{"formula": "ligand-exchange pathway from TaHCl4 + BH3 to TaH2Cl3 + BH2Cl in the gas phase", "xc": "PW6B95-D3(BJ)//ωB97X-D3(BJ)", "remark": "not checked against measurements", "reaction enthalpy at 298 K [kJ/mol]": 45.7}
{"formula": "bare Ag(111)", "case": "ordered monolayer of the alcohol C8H18O (R-OH → RO* + ½ H2, R = octyl), 5.56 molecules per nm², 2 per cell", "xc": "optB88-vdW on rev-vdW-DF2 geometries", "remark": "this kind of calculation missed its lab check; such changes were mostly too negative; noisy by about 0.05 eV", "change in work function on coating [eV]": -0.72}
{"formula": "aqueous reaction [MoO3(OH)]⁻ + C6H6O3 → [MoO3(C6H5O3)(H2O)]⁻", "case": "ligand, in any protonation state: maltolate", "xc": "r²SCAN-D4/SMD//B3LYP-D4 with no outer waters", "remark": "not checked against measurements, and ωB97M-V/SMD's mean absolute error on binding constants is 9.3 log units", "log10 of the equilibrium constant at 25 °C": 0.4}
{"formula": "tetragonal AlGaSb2", "sg": "P-4m2", "case": "Sr_Ga, chemically ordered alloy", "xc": "HSE06", "remark": "a further charge may be stable; not checked against measurements", "highest stable charge [e]": 0.00, "lowest stable charge [e]": -1}
{"formula": "cubic dysprosium sesquioxide", "case": "Pt_i, chemical potentials referenced to the elemental phases", "xc": "HSE06", "remark": "a lower state may be missing; a hybrid suits this metal reservoir poorly; the guest's 4f shell is frozen; not checked against measurements", "formation energy with Fermi level at valence band top (charge -2) [eV]": 12.03}
{"formula": "amorphous In-Zn mixed oxide with a molar In-to-Zn ratio of 1:1", "case": "O atom (bonded to 1 In and 3 Zn; 2.55 Å from the defect) at an O vacancy with one H 2.3 Å away (charge -1; as H on metal; the missing O was bonded to 1 In and 3 Zn; the metals nearest to the vacant site are In at 1.9 Å, Zn at 2.0 Å, Zn at 2.2 Å, Zn at 2.2 Å and In at 3.0 Å)", "xc": "HSE06 on r²SCAN geometries", "remark": "such values missed their lab check; a learned potential made the glass; it may ionize in a larger cell; metals trap two of the electrons, and in HSE06 such forms are almost never as stable as charge +1", "quadrupole coupling C_Q of ¹⁷O [MHz]": 3.15}
{"formula": "amorphous InGaZnO4 (cooled at 270 K/ps)", "case": "mean spectrum of 8 random O atoms, defect-free, quenched sample 7, 1 eV broadening, energy scale calibrated to ZnO's measured peak", "xc": "r²SCAN with a full core hole", "remark": "not checked against measurements; a learned potential made the glass", "peak cross-section of the O K-edge absorption (the only peak) [Mb]": 0.95}
{"formula": "cubic Ni (nickel)", "sg": "Fm-3m", "case": "He_i, at the global minimum of its migration energy profile", "xc": "PBEsol", "remark": "the same calculation in RPBE missed its lab check", "isotropic principal value of the elastic dipole (positive if it expands the crystal) [eV]": 10.3}
{"formula": "V_O + 2 H near the a-HfO2/a-SiO2 interface", "case": "a-HfO2 side of interface 1, d = 2.7 Å", "xc": "HSE06", "remark": "one site in one model; not checked against measurements", "binding energy (positive if bound) relative to 2 separate atoms of interstitial H 3.8 Å into the amorphous HfO2 (Fermi level at the CBM of amorphous HfO2) [eV]": 0.27}
{"formula": "pristine Cu2O(111)", "case": "ordered monolayer of the carboxylic acid C12H24O3 (R-COOH → RCOO* + H*, R = 11-hydroxyundecyl, H* on a surface anion), 4.84 molecules/nm², 3 per cell", "xc": "r²SCAN+rVV10 on rev-vdW-DF2 geometries", "remark": "this kind of calculation missed its lab check; such changes were mostly too negative; a non-stoichiometric surface may be more stable; not every molecule is bonded to the surface; protons moved, so the layer isn't quite the equation's product; includes a rearrangement of the surface", "change in work function on coating (the step in the vacuum level, with no band bending) [eV]": -1.96}
{"formula": "one hydrogen atom introduced into the amorphous Ru37Ta37N26 structure", "case": "one supercell, lowest-energy site, Ta at 1.88 and 2.00 Å and N at 2.40 Å, without ZPE", "xc": "RPBE on rescaled r²SCAN geometries", "remark": "not checked against measurements; a learned potential made the glass", "solution energy at the most stable site (per atom, from H2 gas) [eV]": -0.25}
{"formula": "amorphous Ga-Zn mixed oxide with a molar Ga-to-Zn ratio of 1:1", "case": "Zn atom (bonded to 4 O; 3.19 Å from the defect) at an O vacancy (charge +2; the missing O was bonded to 1 Ga and 2 Zn; nearest metals Ga at 2.3 Å, Zn at 2.4 Å, Zn at 2.9 Å, Ga at 2.9 Å and Ga at 3.1 Å)", "xc": "r2SCAN", "remark": "not checked against measurements; a learned potential made the glass; without the cell's charged background, about 0.2 eV higher per unit of positive charge; with the core hole its sign may differ", "initial-state Zn 1s binding-energy shift (relative to its element's mean in the defect-free film) [eV]": -0.02, "initial-state Zn 1s binding-energy shift (relative to the same atom without the defect) [eV]": -0.05}
{"formula": "Ga_Si defect near the interface of SiO2 with the polar faces of Al0.25Ga0.75N", "case": "2.3 Å into the amorphous SiO2 from interface 1, the metal face, (0001), of Al0.25Ga0.75N against SiO2, at a site bonded to 4 O, Fermi level at the VBM of Al0.25Ga0.75N, against α-Ga and Si", "xc": "HISS", "remark": "one site in one model; a hybrid's energy for a metal is a doubtful reference; not checked against measurements", "formation energy (charge -1) [eV]": 6.43}
{"formula": "solid Cu2(C6H6F9O3P)4(O2CCF3)2 (C6H6F9O3P has SMILES FC(F)(F)COP(OCC(F)(F)F)OCC(F)(F)F)", "case": "molecular crystal, sp. gr. P21/c, Z_prim = 2, one ordered configuration of the disordered crystal", "xc": "rev-vdW-DF2", "remark": "this method missed its lab check on differences between like compounds; melting and decomposition are ignored; this method overstates metal-organics' vapor pressures, on average over tenfold; a very soft mode may overstate the entropy and pressure; this functional's sublimation energies depend on the pseudopotentials", "log10 of the vapor pressure in Pa (25 °C)": -9.0, "log10 of the vapor pressure in Pa (150 °C)": 0.1, "log10 of the vapor pressure in Pa (200 °C)": 2.4, "log10 of the vapor pressure in Pa (250 °C)": 4.3, "sublimation temperature at a vapor pressure of 1 Torr [K]": 468}
{"formula": "cubic gallium monophosphide", "case": "H_i-H_i complex, charge 0, atom: Ga with 4 P at 2.35 to 2.40 Å, 2.2 Å from the defect", "xc": "r2SCAN", "Bader charge of Ga (ground state) [e]": 0.81, "change in the Bader charge of Ga (from the perfect crystal) [e]": 0.01}
{"formula": "NiSi", "sg": "Pnma", "case": "MnP-type structure, axes b < a < c, in uniaxial strain normal to (001), lateral lattice held", "xc": "r2SCAN", "remark": "past the first instability in r2SCAN", "strain energy (at 12% tensile strain) [meV/atom]": 104.1, "strain energy (at 15% tensile strain) [meV/atom]": 150.2, "strain energy (at 18% tensile strain) [meV/atom]": 198.1, "strain energy (at 18.8% tensile strain) [meV/atom]": 210.2, "strain energy (at 19.5% tensile strain) [meV/atom]": 222.3}
{"formula": "gaseous Cr(CO)5(PH3)", "case": "name: pentacarbonyl(phosphine)chromium", "xc": "ωB97M-V//ωB97X-D3(BJ)", "Cr 3d share of the orbital emptied by vertical ionization [%]": 69, "O 2p share of the orbital emptied by vertical ionization [%]": 16, "C 2p share of the orbital emptied by vertical ionization [%]": 10, "root-mean-square radius of the orbital emptied by vertical ionization [Å]": 1.7}
{"formula": "rutile GeO2 (P42/mnm) doped with Sn on 6.25% of the Ge sites (2.2×10²¹ cm⁻³)", "case": "neutral dopants in a periodic supercell, undoped r2SCAN lattice parameters, without SOC", "xc": "TASK on r²SCAN geometries", "remark": "not checked against measurements", "shift of the valence band edge on doping (aligned at the host's cores) [eV]": -0.032, "spectral weight kept by the valence band edge [%]": 99, "share of the valence band edge on Sn [%]": 0.0, "shift of the conduction band edge on doping (aligned at the host's cores) [eV]": 0.115, "spectral weight kept by the conduction band edge [%]": 99, "share of the conduction band edge on Sn [%]": 2.9}
{"formula": "BH2OC(CH3)(CHC(CH3)(O))* → acac* + BH2* on Ru(10-15)", "case": "acac: acetylacetonate", "xc": "harmonic transition-state theory on optB88-vdW//rev-vdW-DF2", "remark": "the same calculation in rev-vdW-DF2 missed its lab check on barriers; a lower, chelated state may have been missed", "log10 of the forward rate constant in s⁻¹ (200 °C)": 6.4, "log10 of the forward rate constant in s⁻¹ (300 °C)": 7.7, "log10 of the forward rate constant in s⁻¹ (400 °C)": 8.6}
{"formula": "diamond-cubic Ge", "sg": "Fd-3m", "case": "Tc on Ge's site, in its lowest form at each charge", "xc": "r2SCAN", "isotropic principal value of the elastic dipole (positive if it expands the crystal) (charge -1, Fermi level at the valence band top) [eV]": -0.5}
{"formula": "o-hafnium(IV) oxide", "sg": "Pca2_1", "case": "C_O-C_O complex, charge 0, at a 4-fold site of O, C1 symmetry, local vibrational mode: the 2nd highest of 2, mainly a stretch of Hf-C", "xc": "HSE06 at r²SCAN's lattice", "remark": "its lab check passed, but had no case like this; may lie within the host's longitudinal optical band", "harmonic wavenumber [cm-1]": 799}
{"formula": "H adatom on Mo(321) precovered with 14.4 NH per nm²", "case": "lateral cell area: 1.11 nm²", "xc": "RPBE//rev-vdW-DF2", "remark": "the same calculation in rev-vdW-DF2 missed its lab check on clean surfaces; the search may have missed a lower arrangement of the layer", "formation energy (against H2(g)) [eV]": -0.63, "change in adsorption energy from the clean surface (positive if weaker) [eV]": 0.06}
{"formula": "HI adsorbed on the I-precovered (6.4 nm⁻²), Si-terminated (112) surface of tetragonal WSi2", "case": "lateral cell area: 1.24 nm²", "xc": "RPBE//rev-vdW-DF2", "remark": "the same calculation in rev-vdW-DF2 missed its lab check on clean surfaces; the surface itself rearranges; an adsorbed state may be short-lived", "change in adsorption energy from the clean surface (positive if weaker) [eV]": 0.04}
{"formula": "rutile TiO2", "sg": "P42/mnm", "case": "Tc on Ti's site, charge +2, spin 1/2, about C2 symmetry, nucleus: Ti with 6 O at 1.93 to 2.07 Å, 3.63 Å from the atom with the most spin, mean of 4 alike", "xc": "PBEsol on HSE06 geometries", "net spin on the atom (in its Voronoi cell) [electrons]": 0.012}
{"formula": "C_Ga defect near the Al2O3-on-GaN(0001) interface", "case": "interface 1 (Al2O3 on Ga-polar GaN(0001)), 1.3 Å into the GaN", "xc": "TASK", "remark": "one site in one model; includes a wider rearrangement of the stack; the same calculation in HSE06 missed its lab check", "transition level above valence band of GaN (0/-3) [eV]": 2.88}
{"formula": "oxygen interstitial near the heterointerface of an amorphous HfO2 film on amorphous In2O3", "case": "amorphous In2O3 side of interface 1, depth 1.0 Å, bound to 1 Hf and 2 In in the +2 charge state, 2 Hf and 2 In in the -2 state", "xc": "HSE06", "remark": "one site in one model; the defect moves or rebonds away from this site; its depth differs with its charge", "net spin moment (charge state -2) [μB]": 0.00, "length of the O atom's shortest bond, to In (charge state -2) [Å]": 2.169, "intrinsic atomic orbital (IAO) charge of the O atom (charge state -2) [e]": -0.81}
{"formula": "amorphous InGaZnO_x (In/Ga/Zn molar ratio 1/1/4)", "case": "H atom (of a hydroxyl; nearest O at 1.025 and 1.54 Å; its O has Zn at 2.01 Å (which has 4 O), Zn at 2.06 Å (3 O), Zn at 2.08 Å (5 O)) at interstitial H (charge -1; as a hydroxyl; nearest metals Zn at 2.3 Å, Zn at 2.5 Å, Zn at 2.5 Å, Zn at 2.6 Å and Zn at 2.9 Å)", "xc": "r2SCAN", "remark": "such values missed their lab check, which had only other elements; a learned potential made the glass; metals trap two of the electrons, and in HSE06 such forms are almost never as stable as charge +1; includes a lasting rearrangement of the glass", "quadrupole coupling C_Q of ²H [MHz]": 0.143, "field-gradient asymmetry η": 0.04}
{"formula": "pristine β-Si3N4(0001)", "case": "surface N atom (bonded to 2 Si, and to C of the adsorbate; 0.3 Å below the adsorbate-free surface's top heavy atom) beside intact adsorbed hexafluorobutadiene, surface concentration Γ = 0.67 nm⁻²", "xc": "PBEsol ΔSCF on r²SCAN+rVV10 geometries", "remark": "its lab check passed, but had no case like this; the surface is metastable, as it has a lower form; at best metastable, as a reacted form is lower", "core-level N 1s binding energy (from the vacuum level of the adsorbate-free surface, calibrated to one measured line) [eV]": 404.54, "core-level N 1s binding-energy shift (relative to the substrate's own line) [eV]": 1.73}
{"formula": "Cl on O's site in amorphous In-Ga-Zn oxide (In:Ga:Zn = 1:2:1)", "xc": "HSE06", "remark": "a learned potential made the glass; not checked against measurements; a lower hop is often missed; one hop doesn't show how mobile it is", "standard deviation over sites of the lowest single-hop barrier (charge +1, Cl moves to another place) [eV]": 0.29}
{"formula": "NH3* + O* → NH2* + OH* step on the (100) surface of Rh", "xc": "harmonic transition-state theory on rev-vdW-DF2", "remark": "this method missed its lab check on barriers; the barrier may be too low, as DFT didn't follow the whole path", "log10 of the forward rate constant in s⁻¹ (200 °C, per site at unit coverages)": 6.6, "log10 of the forward rate constant in s⁻¹ (300 °C, per site at unit coverages)": 7.4, "log10 of the forward rate constant in s⁻¹ (400 °C, per site at unit coverages)": 7.9, "log10 of the backward rate constant in s⁻¹ (300 °C, per site at unit coverages)": 7.1}
{"formula": "orthorhombic Hf0.5Zr0.5O2(100) slab supported on non-crystalline SiO2", "case": "O atom (bonded to 1 Si at 1.70 Å, 1 Hf at 2.11 Å and 1 Zr at 2.24 Å; 2.4 Å from the defect's centre; 0.4 Å into the orthorhombic Hf0.5Zr0.5O2 from the interface) at an O vacancy with 2 La in place of Zr and Hf beside it (charge 0; 0.8 Å into the orthorhombic Hf0.5Zr0.5O2 from the interface) in a stack", "xc": "HSE06 ΔSCF", "remark": "atoms' shifts narrowly missed their lab check; one small model of the interface; the alloy is an ordered stand-in", "core-level O 1s binding-energy shift (relative to the same atom without the defect) [eV]": 0.43}
{"formula": "cluster of 3 zinc atoms on the bare (001) face of C54 TiSi2", "case": "putative ground state, reactive adsorption included", "xc": "PBEsol", "remark": "the same calculation in r2SCAN+rVV10 missed its lab check; may include a change of the surface itself; it reacts with the surface, and a lower structure may well be missing; the thin slab distorts; the surface is metastable, as it has a lower form", "binding energy per atom against isolated adatoms (positive if bound) [eV]": -0.15}